We ran r2SCAN meta-GGA on the (100) rutile-type WO₂ surface (7.5 Å film) and found that its WF is 6.11 eV. Measurements on WO2 (P21/c) find a work function of 4.95 eV. We ran MACE-MPA-0 (machine-learned potential) on CeRuPO [No. 129] and found that its average volume per atom is 16.1 Å^3/atom.